At the r2SCAN+rVV10 level, CaYbAsBr [#160] shows a mean Bader basin volume (Ca) of 14.5 Å³, a mean Bader basin volume (Yb) of 17.8 Å³, a mean Bader basin volume (As) of 38.1 Å³ and a mean Bader basin volume (Br) of 36.8 Å³.
According to r2SCAN meta-GGA, Cu2CdSiSe3S [#8] has a nearest neighbours (Si–S) of 2.16 Å, a nearest neighbours (Cu–S) of 2.27 Å, a nearest neighbours (Si–Se) of 2.30 Å and a nearest neighbours (Cd–S) of 2.58 Å.